Simulation summary

According to DFT-PBEsol, ZrSiC2 [R3m, rhombohedral] (remark: doubtful) has a cell parameter along the c axis of 16.88 Å.
At the DFT (LDA) level, WS3 [P4/nmm, tetragonal] shows an average volume per atom of 27.1 Å³ per atom.
At the DFT-PBEsol level, Sr6CN2Te [P4/mmm] (at 4 GPa) shows an average volume per atom of 23.6 Å³ per atom.
At the DFT (LDA) level, Na2TaNbO6 [R3, rhombohedral] shows a density ρ of 5.991 g/cm3, an avg. NN distance rNN of 2.002 Å, an a of 5.428 Å, a cell parameter along the c axis of 13.55 Å and an average distance from the Na site to its 6 nearest neighbors of 2.441 Å.
At the DFT-PBEsol level, TiVO4 [Cmmm, orthorhombic] ((010) in-plane biaxial strain of +1%, no out-of-plane cell relaxation) shows an avg. NN distance rNN of 1.929 Å, a shortest Ti–neighbor distance in the first coordination shell of 1.943 Å and a longest Ti bond length in the first coordination shell of 2.001 Å.
At the DFT-PBE level, Sr2PbTi3O9 [P4/mmm, tetragonal] (under 8 GPa) shows an average volume per atom of 11.8 Å³ per atom.
According to DFT-PBE, LaHg5 [P6/mmm, hexagonal] has an average volume per atom of 27.2 Å³ per atom.
At the DFT (LDA) level, AlB2N3 [Fmm2] shows a ΔHf of -1.21 eV per atom.
According to DFT-r2SCAN, rock salt NbC has a bulk modulus B0 of 312 GPa. Experimentally, NbC (Fm-3m) has a bulk modulus of 300 GPa (ultrasonic).
According to PET-MAD-S 1.6 (machine-learned potential), GaAlN2 [P3m1, trigonal] (+1% axial strain in the [1-100] direction) has an E_strained − E_unstrained of 0.963 meV per atom and a tension-positive uniaxial stress of 2.970 GPa.
At the DFT-PBEsol level, Fe9PtNi2 [P4/mmm, tetragonal] (under 15 GPa) shows an a of 3.813 Å, a cell parameter along the c axis of 8.929 Å, a density ρ of 10.43 g/cm3, an avg. NN distance rNN of 2.393 Å, a shortest Fe–neighbor distance in the first coordination shell of 2.357 Å and a longest Fe bond length in the first coordination shell of 3.036 Å.
According to DFT-PBEsol, Ti2ZrCN2 [P3m1, trigonal] (-2% axial strain in the [1-100] direction) has an average volume per atom of 10.3 Å³ per atom.